First-principles data

| Formula | Symmetry | Method | Remark | E<sub>f</sub> [eV/atom] | experiment |
|---|---|---|---|---|---|
| In3Ga2AlSb6 | C222 | DFT-PBE | doubtful: it includes the strain energy of another functional's geometry | -0.1 | - |
| PdSe (palladium monoselenide) | P4<sub>2</sub>/m, No. 84 | DFT (LDA) | doubtful: it includes the strain energy of another functional's geometry | -0.3 | - |
| h-boron nitride | P6<sub>3</sub>/mmc, No. 194 | MACE-MPA-0 (machine-learned potential) | doubtful: it includes the strain energy of another functional's geometry | -1.3 | formation enthalpy -254.4 kJ/mol (hexagonal, 298 K) |
| Ni3Al4 | C2/m | DFT-PBEsol | - | -0.4 | - |
| Mo<sub>2</sub>Pt<sub>2</sub>Cu | I4mm, No. 107 | DFT-r2SCAN | - | -0.2 | - |
| Co<sub>2</sub>NiSn<sub>2</sub>S<sub>2</sub> | C2/m, No. 12 | DFT-PBE | - | -0.3 | - |
| AlB<sub>5</sub>N<sub>6</sub> | P31m, No. 157 | DFT-PBE | - | -1.1 | - |
| ScNiSi<sub>3</sub> | Cmmm, No. 65 | DFT-PBE | - | -0.6 | - |
| Ga3PAs2 | Pmm2 | WC | - | -0.3 | - |
| Rb<sub>2</sub>SbNbO<sub>6</sub> | Fm-3m, No. 225 | DFT (LDA) | doubtful: it includes the strain energy of another functional's geometry | -2.3 | - |
| Pb<sub>2</sub>LaNbO<sub>6</sub> | Fm-3m, No. 225 | SevenNet-l3i5 (machine-learned potential) | - | -2.1 | - |
| ScFe<sub>2</sub>P<sub>2</sub> | P4/nmm, No. 129 | DFT-PBE | - | -0.8 | - |
| ScYO<sub>3</sub> | R3c, No. 161 | DFT-PBEsol | - | -3.6 | - |
| ordered InSe<sub>0.5</sub>S<sub>0.5</sub> | P-6m2, No. 187 | PBE+D3(BJ) | - | -0.5 | - |
| InSc<sub>3</sub>O<sub>6</sub> | R3, No. 146 | DFT (LDA) | doubtful: it includes the strain energy of another functional's geometry | -3.4 | - |
| Ge<sub>3</sub>HfF<sub>10</sub> | Pmmm, No. 47 | DFT (LDA) | doubtful: it includes the strain energy of another functional's geometry | -2.6 | - |
| In<sub>2</sub>O (diindium monoxide) | Pn-3m, No. 224 | DFT-PBE | - | -0.3 | - |
| InGa<sub>2</sub>AsBi<sub>2</sub> | Cm, No. 8 | DFT-r2SCAN | - | -0.1 | - |
| CrAl<sub>9</sub>Sn<sub>3</sub>Si<sub>5</sub> | P-62m, No. 189 | DFT-PBE | - | 0.1 | - |
| W3AlC2 | P63/mmc | DFT (LDA) | doubtful: it includes the strain energy of another functional's geometry | 0.1 | - |
| HfSn<sub>3</sub>S<sub>8</sub> | R-3m, No. 166 | DFT-r2SCAN | - | -0.8 | - |
| Mg4Zn3O7 | R-3m | DFT-r2SCAN | - | -2.4 | - |
| SrZrPd<sub>4</sub>Ga<sub>4</sub> | P4mm, No. 99 | rev-vdW-DF2 | doubtful: it includes the strain energy of another functional's geometry | -0.6 | - |
| InVP2Br2 | P-6m2 | vdW-DF-cx | - | -0.5 | - |